Simulation summary

| formula | symmetry | system | theory | remark | result |
|---|---|---|---|---|---|
| amorphous indium zinc oxide with an atomic In:Zn ratio of 1:2 | - | In atom (bonded to 6 O; 2.80 Å from the defect) at interstitial H (charge +1; as a hydroxyl; nearest metals Zn at 2.4 Å, Zn at 2.4 Å, Zn at 2.5 Å, Zn at 2.6 Å and In at 2.8 Å) | HSE06 on r2SCAN geometries | such values missed their lab check, which had only other elements; a learned potential made the glass | ¹¹⁵In quadrupolar coupling constant C_Q 132 MHz |
| HZO | Pc | native oxygen interstitial, net spin moment: 1 μB for charge -1, 0 μB for charge -2 | r2SCAN | one charge is never the lowest (negative U); from an extrapolated curve; such barriers missed their lab check, and real ones can be far lower | Marcus-theory energy barrier to electron capture, initial charge -1 0.72 eV |
| wurtzite ZnO, clean (10-10) surface | - | ordered monolayer of the phosphonic acid C10H6F17O3P (R-PO(OH)2 → RPO3H* + H*, R = 1H,1H,2H,2H-perfluorodecyl, H* on a surface anion), 2.98 molecules per square nanometre, with 1 in the computational cell | optB88-vdW on rev-vdW-DF2 geometries | not checked against measurements | reaction energy per molecule relative to the uncoated surface and gas-phase molecules (negative = favorable) -4.53 eV |
| H interstitial near the Si(110) interface with SiO2 | - | distance to interface 2 = 3.0 Å, in a-SiO2, CN(O) = 1 at q = +1, CN(Si) = 1 at q = -1 | HISS | one site in one model; shallow levels aren't counted | equilibrium charge state for any Fermi level position in the Si gap 1 e |
| splitting of Ir(CO)* into Ir* and CO* on Si-terminated IrSi(011), indexed with b < a < c, precovered by 15.3 Si per square nanometre | - | 1.57 nm² surface supercell | RPBE//rev-vdW-DF2 | the barrier may be far too high, as the path may not begin at the reactant's lowest pose; the surface itself rearranges; the layer is metastable; only an estimate, as no saddle converged; the top lies below the separated reactants or products | ΔETS relative to the clean surface (gas-phase reference for both) -2.23 eV |
| amorphous In-Ga oxide (In:Ga = 1:2) | - | In atom (bonded to 6 O; 3.80 Å from the defect) at an O vacancy holding one H (charge +1; as H on metal; the missing O was bonded to 3 Ga; nearest metals Ga at 1.6 Å, Ga at 2.8 Å, Ga at 2.9 Å, In at 3.1 Å and Ga at 3.5 Å) | LAK on r2SCAN geometries | such values missed their lab check, which had only other elements; a learned potential made the glass; the sign means little, as η is near 1 | ¹¹⁵In quadrupolar coupling constant C_Q -147 MHz |
| gas-phase protolysis Ni(acac)2 + (CH3)3CNH2 → Ni((CH3)3CNH)(acac) + Hacac | - | Hacac: acetylacetone (enol), acac: acetylacetonate | PW6B95-D3(BJ)//ωB97X-D3(BJ) | the same calculation in ωB97M-V missed its lab check on transition metals' reaction enthalpies; a ground state's spin is unsure | 298 K reaction enthalpy 113.9 kJ/mol |
| clean Ge(001)-(2×1) | - | reaction SbH3(g) → SbH2* + H* (dissociative adsorption; SbH2 goes to the Ge atom and H to the Sn atom) at the two atoms of one dimer (bare Ge and bare Sn), surface cell area 2.56 nm² | rev-vdW-DF2//r2SCAN+rVV10 | r2SCAN+rVV10 missed its lab check on barriers; a barrierless path may exist; a lower path may exist | Ea (relative to the adsorbed state) 0.75 eV; transition-state energy relative to the separated reactants 0.10 eV; reverse activation energy 1.34 eV |
| amorphous indium gallium zinc oxide with an atomic ratio of In:Ga:Zn = 10:1:1 | - | O atom (neighbours Ga at 1.89 Å (which has 4 O), In at 2.13 Å (5 O), In at 2.19 Å (6 O)), quenched structure 5, no defects, broadening of 1 eV, energy axis shifted so the ZnO peak matches experiment | r2SCAN with half a core hole | such values missed their lab check; a learned potential made the glass | X-ray absorption onset E_onset at the O K edge (0.25 Mb criterion) 531.44 eV; O K-edge XAS centroid (528–548 eV) 538.44 eV; X-ray absorption peak energy Ep (O K edge, 1st of 3 peaks) 534.1 eV; O K-edge absorption peak energy (2nd of 3 peaks) 538.0 eV; energy of the 3rd of 3 peaks in the O K-edge XAS spectrum 545.5 eV |
| V_O in a-In-Sc-O (In:Sc = 5:1) | - | averaged over sites | HSE06 + transition-state theory with r2SCAN prefactors | a learned potential made the glass; not checked against measurements | order of magnitude (log10) of the per-second rate of the vacancy's lowest-barrier move at 100 °C, charge state +2 4.7; order of magnitude (log10) of the per-second rate of the vacancy's lowest-barrier move at 250 °C, charge state +2 7.1; order of magnitude (log10) of the per-second rate of the vacancy's lowest-barrier move at 400 °C, charge state +2 8.4 |
| reaction HfCp2Cl* → HfCp2* + Cl* on Hf/N-terminated HfN(100) | - | - | harmonic transition-state theory on optB88-vdW//rev-vdW-DF2 | the same calculation in rev-vdW-DF2 missed its lab check on barriers | log10 of the forward rate coefficient in s⁻¹ at 200 °C 7.2; log10 of the forward rate coefficient in s⁻¹ at 300 °C 8.2; log10 of the forward rate coefficient in s⁻¹ at 400 °C 8.8; log10(k_rev/s⁻¹) at 300 °C, per site at unit coverages 9.3 |
| TiSi2(131) (C54 structure) with mixed Si/Ti termination and subsurface interstitial B | - | axes a < b < c, 1.4 B atoms/nm², most stable site 2.15–4.3 Å below the surface | RPBE on rescaled rev-vdW-DF2 geometries | the same calculation in rev-vdW-DF2 missed its lab check on pure metals | boron absorption energy (gas reference: BH3 minus 3/2 H2, negative for exothermic uptake) -0.28 eV; energy relative to adsorbed B 0.28 eV |